DFT results

formula; space group; functional; result; expt.
EuCdGeSe4; Ama2; r2SCAN0; calculated direct gap E_g^dir 2.90 eV; band gap = 2.25 eV (orthorhombic)
tetragonal GaTlTe2; I4/mcm; r2SCAN+D3; "speed of sound for longitudinal waves 2.64 km s⁻¹; S-wave velocity V_S 1.52 km s⁻¹; Debye temp. 159 K"; Debye temperature = 155 K (TlSe type)